NaCl-type indium monotelluride, -1.2% (111) biaxial strain
functional: DFT (r2SCAN)
density of states within about 0.2 eV of the Fermi level: 0.470 states/eV per atom
mean Fermi velocity: 9.618 10⁵ m/s
energy relative to the unstrained cell: 1.832 meV/atom
mean in-plane stress, positive in tension: -0.810 GPa

blue gold (AuIn2), -1.6% strain applied along the [111] axis
functional: AM05
density of states within about 0.2 eV of the Fermi level: 0.343 states/eV per atom
mean Fermi velocity: 11.84 10⁵ m/s
energy relative to the unstrained cell: 1.159 meV/atom
uniaxial stress, positive in tension: -1.158 GPa

tetragonal TaCoIr2 intermetallic (I-4m2)
functional: HSE12s
density of states within about 0.2 eV of the Fermi level: 0.480 states/eV per atom
mean Fermi velocity: 3.936 10⁵ m/s

ScZnGaAl (Pmmm)
functional: DFT (LDA)
density of states within about 0.2 eV of the Fermi level: 0.296 states/eV per atom
mean Fermi velocity: 7.543 10⁵ m/s

cubic AgCuSb (silver copper antimonide) (F-43m), -4.5% (001) biaxial strain
functional: hybrid DFT (HSE06)
density of states within about 0.2 eV of the Fermi level: 0.305 states/eV per atom
mean Fermi velocity: 10.33 10⁵ m/s
mean in-plane stress, positive in tension: -2.471 GPa

hexagonal CuHfSn intermetallic (P63mc)
functional: TM
density of states within about 0.2 eV of the Fermi level: 0.359 states/eV per atom

ReB2-type RuB2 (P63/mmc)
functional: DFT (r2SCAN)
density of states within about 0.2 eV of the Fermi level: 0.339 states/eV per atom

IrRhCdGa (F-43m)
functional: optB86b-vdW
density of states within about 0.2 eV of the Fermi level: 0.312 states/eV per atom
mean Fermi velocity: 7.349 10⁵ m/s